Computed values

With PBE0, we obtain for As2 Bi1 Ca4 Mg2 Sb1 in Cm a computed smallest direct gap of 2.302 eV.
With HSE, we obtain for Cd1 Ga4 P4 S1 in R3m (+1.5% biaxial strain in the (10-10) plane) a computed smallest direct gap of 2.142 eV, an energy relative to the unstrained cell of 4.491 meV/atom and a mean in-plane stress, positive in tension of 2.200 GPa.
Calculations on HfSSe in P63mc with GW (G0W0@r2SCAN) yield a computed smallest direct gap of 2.655 eV.
Calculations on Ca2 Ge1 O4 in I4/mmm (at 16 GPa) with r2SCANh yield a computed smallest direct gap of 6.452 eV.
With rVV10, we obtain for C2 N2 Te3 in Pnma (+1.2% biaxial strain in the (100) plane) a computed smallest direct gap of 1.291 eV.
With HSE06+D3(BJ), we obtain for C6H7NO3 in P21/m (at 3 GPa) a computed smallest direct gap of 4.195 eV.
Calculations on AgAuPbO2 in C2/c with HSE yield a computed smallest direct gap of 1.925 eV.
Calculations on Cd1 Pb3 Se2 Te2 in R-3m (+0.75% biaxial strain in the (11-20) plane) with HSE yield a computed smallest direct gap of 1.233 eV.
Calculations on Ca2 Ni2 O5 in P4/mmm (+2.4% biaxial strain in the (110) plane) with HSE (remark: doubtful) yield a computed smallest direct gap of 0.819 eV.
Calculations on Ge2 Pt2 Se1 Te1 in P21 (+2% uniaxial strain along [010], other dimensions held) with HSE yield a computed smallest direct gap of 1.006 eV, an energy relative to the unstrained cell of 6.059 meV/atom and a uniaxial stress, positive in tension of 4.908 GPa.
With DD-r2SCANH, we obtain for Al2 Bi1 La1 O6 in P4/mmm a computed smallest direct gap of 5.000 eV.
Calculations on Ga2PAs in P-4m2 with PBE0@PBE yield a computed smallest direct gap of 2.623 eV. As measured, GaP0.5As0.5 (alloy, F-43m) has a smallest direct gap of 2.04 eV (polycrystal, 1e+17 carriers per cm³, 300 K, electroreflectance).